Calculated properties

Formula; Symmetry; System; Method; Remark; Result
SrCuAs; P6₃/mmc; -; PBEsol; -; computed band-gap energy 0.00 eV
CdCN₂; R3̄m; substitutional Mo impurity at the Cd site, on 1 of 8 sublattice sites; r²SCAN+D3(BJ); -; substitutional energy 1.71 eV
ZrCo3B2; P6/mmm; -; HSE06; -; density of states within about 0.4 eV of the Fermi energy 0.343 states/eV per atom
TiCuAl₅; R3m; neutral O at an interstitial site, 28-atom supercell, referenced to the pure elements; MS0; doubtful: it includes the strain energy of another functional's geometry; formation energy -2.95 eV
TaRh₈; I4/mmm; -; r2SCAN; -; density of states within about 0.2 eV of the Fermi energy 1.057 states/eV per atom
orthorhombic TlO₄Cl; Pnma; (001) surface plane, d_slab = 3.7 Å; TASK; -; VBM depth below vacuum 7.60 eV
Cs₂K₂ZnBi₂; R3̄m; -; PBEsol; -; computed band-gap energy 0.53 eV
Mo₇Ag; C2/m; -; r²SCAN+rVV10; -; density of states within about 0.4 eV of the Fermi energy 0.663 states/eV per atom